Calculated properties

| formula | symmetry | functional | volume [Å³/atom] |
|---|---|---|---|
| Cs3NO4 | P-43m, No. 215 | r2SCAN | 22.1 |
| Au2Gd2Sn | P4/mbm, No. 127 | r2SCAN | 24.0 |